DFT results

| Formula | Space group | Case | Theory | Remark | M_tot per cell [μ_B] | Highest spin moment of any atom [μ_B] |
|---|---|---|---|---|---|---|
| RhCs₂F₄Cl₂ | I4/mmm | neutral chlorine vacancy defect, periodic cell with 36 atoms | DFT (PBEsol) | - | 3 | 0.523 |
| Al₅GaPAs₅ | Pmm2 | neutral antisite aluminum on the arsenic sublattice (site 5 of 5), periodic cell with 24 atoms | PBEsol+D3(BJ) | doubtful: the moment doesn't fit the electron count, so bands are partly filled on this k-mesh | 0.993 | 0.085 |
| WCa₂SrN₄ | Pmn2₁ | neutral nitrogen vacancy defect (site 1 of 3), periodic cell with 32 atoms | DFT-LDA | - | 1 | 0.105 |
| LiH₂AsOF₆ | Imma | substitutional manganese impurity at the lithium site, 1-in-4 replacement | DFT (PBEsol) | - | 4 | 4.009 |
| BiSeO | I4/mmm | As substituting for Se, 1 in 10 | DFT (PBEsol) | doubtful: the moment doesn't fit the electron count, so bands are partly filled on this k-mesh | 0.801 | 0.128 |
| magnesium indium oxide | Imma | substitutional cadmium impurity at the indium site (6-fold site), 1-in-8 replacement | DFT (PBEsol) | - | 1 | 0.165 |
| NaLi2AsO4 | Pmn21 | Pt substituting for Li, 12.5% Pt | DFT (PBEsol) | - | 1 | 0.448 |
| MnCaSrSe₃ | Cmcm | substitutional silver impurity at the manganese site, 1-in-6 replacement | r2SCAN meta-GGA | not the ground state | 24 | 4.284 |